ZrSc2Cd (P4/mmm, No. 123) by HSE06 → density of states within about 0.2 eV of the Fermi energy 0.533 states/eV per atom, average Fermi velocity 3.890 10⁵ m/s
Bi2GaSr (P4/mmm, No. 123) by WC → density of states within about 0.2 eV of the Fermi energy 0.376 states/eV per atom, average Fermi velocity 8.422 10⁵ m/s